DFT results

Task: estimate the r2SCAN+rVV10 result for Pm-3m ScPt₃ (110) deposited on Pnnm RuSb₂ (110) (remark: this method failed a lab check: work of separation).
Answer: ideal work of separation 2.99 J/m2

Task: estimate the r2SCAN+rVV10 result for I4₁/amd Sn (100) deposited on C2/m Ni₃Sn₄ (001).
Answer: ideal work of separation 1.41 J/m2, shortest nearest-neighbor distance across the interface 2.55 Å and contact potential difference Φ(film) − Φ(substrate) -0.268 eV